{"formula": "transition state for gas-phase ligand exchange between GeH2Cl2 and BH3 to give GeH3Cl and BH2Cl", "case": "reaction path with 2S+1 = 1", "xc": "ωB97X-D3(BJ)", "Ge-Cl distance (breaking bond) [Å]": 2.35, "Ge-Cl Mayer bond order (breaking bond)": 0.58, "B-H distance (breaking bond) [Å]": 1.25, "B-H Mayer bond order (breaking bond)": 0.63, "Ge-H distance (forming bond) [Å]": 1.86, "Ge-H Mayer bond order (forming bond)": 0.31}
{"formula": "(110) facet of ZnF2", "case": "ligand transfer F* + GaCl3 → Cl* + GaFCl2, which hands Cl to a top Zn atom (originally bonded to 5 F), surface area of 1.65 nm² per cell", "xc": "rev-vdW-DF2//r2SCAN+rVV10", "remark": "not checked against measurements", "adsorption energy before reaction (negative if bound) [eV]": -1.63, "reaction energy (from the separated reactants to the separated products) [eV]": 0.05}
{"formula": "(101) face of alpha-cristobalite SiO2 carrying 4.9 hydroxyls per square nanometre as single silanols", "case": "C atom (in C2H7O3Si; bonded to 3 H and Si; one of 2 alike) of the adsorbed product of the step O-SiHMe2* + O3 → O-SiMe2(OOOH)* (earlier: SiH2Me2 binds at O-H and loses H as H2), surface coverage 0.61 nm⁻²", "xc": "PBEsol ΔSCF on r2SCAN+rVV10 geometries", "remark": "not checked against measurements; the product may have lower forms", "core-level C 1s binding-energy shift (relative to C bonded to 3 H and Si in gaseous SiH2Me2) [eV]": -0.48}
{"formula": "Na2Si2O5 glass", "case": "one N2 molecule, lowest-energy site in one cell, centered 2.85 Å from the nearest atom of the pristine glass, shortest contact N–Na 2.45 Å", "xc": "rev-vdW-DF2 on r2SCAN+rVV10 geometries", "remark": "not checked against measurements; a learned potential made the glass", "solution energy (from the free gas, negative if bound) [eV]": -0.04}